DFT results

Compound  Space group  System  Method  Remark  Result
Y$_3$SbTe$_2$  Immm  -  r2SCAN+rVV10  -  magnetization M 0.00 μB per atom
Cu$_8$Ga$_7$SbO$_{16}$  C2/m  -  DD-r2SCANH with spin-orbit coupling  -  theoretical band gap E$_g$ 2.69 eV
Hf$_2$Rh  I4/mmm  neutral Vac$_\text{Hf}$ defect  r2SCAN  -  change in total cell magnetization due to one vacancy 3.43 μB
Tb$_2$Ni$_2$Zn  Immm  -  r2SCAN  -  density 9.16 g/cm³; formation energy with respect to competing phases -14 meV/atom; DOS(E$_F$) 0.57 per eV per atom
B1 YS  -  (100) facet  r2SCAN  -  work function Φ 2.25 eV
HfTa$_2$N  P4/nmm  (001) facet  PET-MAD, on structures that it relaxed and DFT didn't  on (001), with the saddle 0.45 eV below the gas  energy barrier for dissociating gaseous H$_2$O on the surface from a machine learning force field (MLFF), with structures optimised by the same model 0.00 eV
TiPtAl  P6$_3$/mmc  -  r2SCAN  -  density 9.76 g/cm³; formation energy with respect to competing phases 9 meV/atom; cohesive energy (E$_{coh}$) 5.64 eV atom⁻¹; DOS(E$_F$) 0.48 per eV per atom
InGeSe  R-3m  (11-20) surface, against: water  r2SCAN+rVV10  -  ionization potential (semilocal DFT) 4.87 eV; electron affinity at the semilocal level 4.47 eV
Mg$_2$VN$_3$  Cmc2$_1$  -  the study of doping limits (r2SCAN, against HSE06's band edges)  -  depth of the n-type pinning level below the bottom of the conduction band -0.38 eV; p-type doping limit above the VBM 1.02 eV; higher of the two doping limits, each measured into the gap from its band edge 1.02 eV
Pd$_{16}$B$_3$  C2/c  (010) facet  RPBE  -  surface energy 1.18 J m⁻²
PbSn$_3$  P-4m2  (111) facet  r2SCAN  -  surface energy 0.54 J m⁻²
Ta$_4$FeP  P4/mcc  -  r2SCAN  the magnetic order is undecided  max. atomic moment 1.39 μB; magnetization 0.00 T; absolute value of the spin polarization at E$_F$ 0.00 %; energy by which FM order is favored over the best competing order -2 meV per magnetic atom
LaCu$_6$Si$_2$  P4/mmm  (112) facet  r2SCAN  -  DFT-r2SCAN adsorption energy of atomic hydrogen -0.436 eV; CO adsorption energy (r2SCAN) -1.28 eV; ΔE(H*) − ΔE(CO*) computed with r2SCAN 0.85 eV
BiScO$_4$  C2/c  (22-1) facet  r2SCAN  -  surface energy 0.81 J m⁻²
Ca$_3$Ga$_2$O$_6$  Pmc2$_1$  -  HSE06  -  theoretical band gap E$_g$ 4.58 eV
NdVO$_4$  I4$_1$/amd  (100) facet  r2SCAN  -  surface energy 0.60 J m⁻²